Calculated properties

According to r²SCAN, Zn2Y (space group P6/mmm) has a mean atomic volume of 19.9 A^3/atom.